Within rev-vdW-DF2, decomposition of adsorbed IrCl(CO)3 to adsorbed IrCl(CO)2 and adsorbed CO on the Ir(111) surface (remark: this method missed its lab check; it probably has a faster way to split) is found to have an activation barrier from the adsorbed reactant of 0.02 eV and an energy of the transition state relative to the gas-phase reactant of -3.31 eV. HCHO(ads) → HCO(ads) + H(ads) on the Rh(211) surface was studied in r2SCAN+rVV10//rev-vdW-DF2 (remark: the same calculation in rev-vdW-DF2 missed its lab check; the slab's lower magnetic state isn't used), where its activation barrier from the adsorbed reactant equals 0.15 eV and its energy of the transition state relative to the gas-phase reactant equals -1.51 eV.